Calculated properties

We ran MACE-MPA-0 (machine-learned potential) on IrFeMn₂ [Fm-3m] and found that its energy of mixing from Fe3Ir and Mn3Ir in the Fm-3m structure is -8.967 meV/atom.